First-principles data

We ran HSE06 on the SeS(001) surface in P1 (a half-occupied layer of Se termination above S, S, Se and S, from the bulk band edges) and found that its electron affinity χ is 3.38 eV.
We ran HSE06 on the (110) surface of Cu3PSe4 in I-42m (ending in Se over 2 Cu, from the bulk band edges) and found that its electron affinity χ is 5.10 eV.
We ran r2SCAN on the double perovskite Ba2ScNbO6(100) surface in Fm-3m (ScNbO4 termination above Ba2O2, from the bulk band edges) and found that its electron affinity χ is 2.99 eV.
We ran r2SCAN+U on the (001) face of SnVO(PO4) in P-1 (a half-occupied layer of SnO termination above O, from the bulk band edges) and found that its electron affinity χ is 3.98 eV.
When the KY2CuS4(001) surface in Cmcm (a half-occupied layer of KCuS termination above S, from the bulk band edges) is calculated with HSE06, the electron affinity χ is 3.33 eV.
When the KAlAs2O7(010) surface in P-1 (a half-occupied layer of K2O2 termination above AsO, from the bulk band edges) is calculated with HSE06, the electron affinity χ is 2.16 eV.
When the Ag3SbS4(001) surface in I-42m (a half-occupied layer of Ag termination above 2 S, from the bulk band edges) is calculated with HSE06, the electron affinity χ is 4.69 eV.
We ran HSE06 on the (001) surface of Li2Cu2TeO6 in C2/m (ending in half a plane of Li over 2 O, pattern: 1 of 2 that end so, from the bulk band edges) and found that its electron affinity χ is 1.67 eV.
When the (112) surface of PbZrO4 in I41/a (ending in 2 O over O, from the bulk band edges) is calculated with HSE06, the electron affinity χ is 5.04 eV.
We ran HSE06 on the (100) surface of rock-salt BaO in Fm-3m (ending in BaO over BaO, from the bulk band edges) and found that its electron affinity χ is 0.37 eV. Experiment gives BaO (Fm-3m) an electron affinity of 1.3 eV.
We ran HSE06 on the β-Bi2O3(100) surface (O termination above Bi and O, from the bulk band edges) and found that its electron affinity χ is 3.55 eV.
When the (001) surface of ZnIn2TeSe3 in P1 (ending in half a plane of In over Te, from the bulk band edges) is calculated with HSE06, the electron affinity χ is 4.03 eV.
We ran r2SCAN+U on the (001) face of angelellite (Fe4O3(AsO4)2) in P-1 (O termination above FeO, from the bulk band edges) and found that its electron affinity χ is 4.53 eV.
We ran HSE06 on the (110) surface of SrLa2O4 in Fd-3m (ending in half a plane of La over O, from the bulk band edges) and found that its electron affinity χ is -0.37 eV.
We ran HSE06 on the delafossite CuScO2(11-20) surface in R-3m (CuScO2 termination above CuScO2, from the bulk band edges) and found that its electron affinity χ is 1.21 eV.
When the AgSiF5(010) surface in C2/c (2 F termination above Ag, from the bulk band edges) is calculated with r2SCAN, the electron affinity χ is 3.61 eV.